Computed values

Formula & Space group & System & Functional & Remark & Result \\
\hline
rock salt PbSe & Fm-3m & Sb-for-Se substitution, best-case growth conditions for incorporation, μ_Sb = 0 eV and μ_Se = -1.26 eV with the elemental standard states as zero & r²SCAN+rVV10 with HSE06 band edges & not checked against measurements & energy of formation for net charge +1 with the electron chemical potential at the VBM 1.35 eV; energy of formation for net charge -1 with the electron chemical potential at the VBM 0.81 eV; formation energy ΔE$_{f}$ with the Fermi level at the center of the bandgap 0.45 eV \\
added Ir atom in a-SrTiO$_{3}$ & - & net charge +1, Fermi energy at midgap, cell average over ground-state sites & HSE06 on r²SCAN geometries & not checked against measurements; a learned potential made the glass & incorporation energy relative to an isolated Ir atom -4.57 eV \\
the gas-phase reaction Ir(iPr-amd)(chd) + NH3 → Ir(NH2)(chd) + HiPr-amd & - & chd: 1,3-cyclohexadiene, iPr-amd: N,N'-diisopropylacetamidinato & transition-state theory on ωB97M(2)//ωB97M-V & not checked against measurements; the saddle lies below the separated products; the barrier from the reactants' complex may be much higher & log10 of the reaction frequency per molecule (s⁻¹) in 100 Pa of co-reactant at 200 °C -2.8; log10 of the reaction frequency per molecule (s⁻¹) in 100 Pa of co-reactant at 300 °C -1.1; log10 of the reaction frequency per molecule (s⁻¹) in 100 Pa of co-reactant at 400 °C -0.7 \\
In-Ga-Zn oxide (amorphous, 5:1:3 metal atomic ratio) & - & O atom (bonded to 1 In and 3 Zn at 1.97 to 2.24 Å), undefected host, quenched structure no. 5 & r²SCAN with semicore states & such values missed their lab check; a learned potential made the glass & ¹⁷O QCC (C_Q) 2.77 MHz \\
GaN & - & pair made of a Mn-for-Ga substitution and a P-for-N substitution, charge +1, spin 3/2, about Cs symmetry, nucleus: Ga with 4 N at 1.93 to 1.98 Å, 3.28 Å from the atom with the most spin, mean of 2 alike & HSE06 & the isotropic part lacks core polarization & A$_{iso}$(⁶⁹Ga) 28.8 MHz; dipolar hyperfine coupling T(⁶⁹Ga) (A∥ = A$_{iso}$ + 2T) 1.68 MHz \\
gaseous InMe2(SiH3) & - & name: dimethyl(silyl)indium & binary-encounter-Bethe (BEB) theory on Hartree-Fock orbitals with an ωB97M-V threshold & this method missed its lab check & peak value of the total electron ionisation cross-section Q$_{ion}$ 14.7 Å² \\
W(110) with a 0.5 ML p(2×1) O overlayer in threefold hollow sites & - & reaction H2S → SH* + H* (dissociative adsorption), lateral cell area of 1.13 nm² & r²SCAN+rVV10 & - & difference in zero-point energy between the transition state and the adsorbed state -0.05 eV; ZPE correction to the transition state energy, referenced to the separated reactants 0.03 eV; ZPE correction to the adsorption energy of the unreacted adsorbed state 0.09 eV; ΔZPE of reaction (separated reactants → product) 0.03 eV \\
solid Hf2(C8H20N2Si)4 (C8H20N2Si has SMILES CC(C)[N-][Si](C)(C)[N-]C(C)C) & - & P21/c molecular solid, 4 f.u. in each primitive cell, hypothetical packing borrowed from the analogous zirconium compound & rev-vdW-DF2 & - & ρ 1.593 g/cm³; unit cell dimension along the unique axis 46.375 Å \\
a shorted capacitor of polar (Pca21) Hf0.5Zr0.5O2 (001) between RuAl(110) electrodes & - & 8 cation planes thick, ordered alloy, CsCl-type RuAl strained to fit the film, abrupt single-domain model, polarization counted from cubic fluorite, with 1/2 O removed for each outermost cation at its top interface, at the bottom electrode & LDA on r²SCAN+rVV10 geometries & the same calculation in r2SCAN+rVV10 missed its lab check; includes any change in the interface's bonding & change in electron barrier height on polarisation reversal (pointing away from the electrode minus towards it) -0.12 eV \\
Ga diffusion along the (10-12)[1-210] symmetric tilt grain boundary in hcp Ru & - & - & r2SCAN & this method missed its lab check; may depend on the cell's width & migration energy of the Ga interstitial or interstitialcy along [10-1-1] 1.71 eV \\
indium gallium oxide (amorphous, 2 In per 1 Ga) & - & O atom (bonded to 2 In and 1 Ga; 3.92 Å from the defect) at an O vacancy holding one H (charge +1; as H on metal; the missing O was bonded to 4 In; nearest metals In at 2.1 Å, In at 2.1 Å, In at 2.4 Å, In at 2.5 Å and Ga at 3.4 Å) & LAK on r²SCAN geometries & such values missed their lab check; a learned potential made the glass & ¹⁷O QCC (C_Q) 4.94 MHz \\
amorphous Hf2Si2O5N2 & - & reaction Hf-N + H2 → Hf-H + H-N of one molecule with one Hf-N bond, at one 2.46 Å bond picked as typical, with the attacked Hf bonded to 5 O and 3 N, and the leaving N to 1 Si and 3 Hf at angles of 94°, 94° and 127° to the bond, at the transition state & r²SCAN+rVV10 & a learned potential made the glass; a higher saddle may lie on the way & Bader charge on the attacked Hf atom 2.45 e; atoms-in-molecules (AIM) net charge of the leaving nitrogen -1.79 e; Bader charge on the attacking H atom of the molecule -0.41 e; Bader charge on the transferred H atom 0.32 e \\
ZnO in the flat-layer P6_3/mmc-type hexagonal structure (planarity imposed), with Na on 4.17% and In on 4.17% of cation sites & - & fully relaxed Zn$_{44}$Na$_{2}$In$_{2}$O$_{48}$ supercell, one special quasi-random structure & HSE06 on r²SCAN+rVV10 geometries & not checked against measurements & E − E$_{wz}$ 109.3 meV per formula unit \\
aqueous [Pd(C2H8N2)2]²⁺ & - & square planar, singlet, ligand bound by 4 amine N; ligand, in any protonation state: ethylenediamine & B3LYP-D4/C-PCM with 12 explicit outer waters & - & mean length of the Pd–N bonds to the ligand's amine donors 2.062 Å; number of hydrogen bonds accepted from the solute by outer-shell water molecules 7; H-bond count with outer waters (solute as acceptor) 0.00 \\
amorphous In-Ga-Zn oxide (In:Ga:Zn = 1:4:1) & - & 12 O atoms (those within 4 Å of the defect) at an O vacancy (charge +2; the missing O was bonded to 2 Ga and 1 Zn; nearest metals Zn at 2.0 Å, Ga at 2.3 Å, Ga at 2.6 Å, In at 3.0 Å and Ga at 3.7 Å) & r2SCAN & not checked against measurements; a learned potential made the glass; includes a lasting rearrangement of the glass; without the cell's charged background, about 0.2 eV higher per unit of positive charge & average O 1s XPS binding-energy shift (initial-state approximation, referenced to the same atoms without the defect) 0.09 eV \\
In-Ga-Zn oxide (amorphous, 5:1:6 metal atomic ratio) & - & In atom (bonded to 6 O; 3.34 Å from the defect) at two interstitial H from a split H2 (charge 0; as one H on metal and a hydroxyl; the metals nearest to either H are Zn at 1.7 Å, Zn at 1.8 Å, In at 2.7 Å, Zn at 2.7 Å and Zn at 2.7 Å) & HSE06 on r²SCAN geometries & such values missed their lab check, which had only other elements; a learned potential made the glass & nuclear quadrupole interaction constant C_Q(¹¹⁵In) 162 MHz \\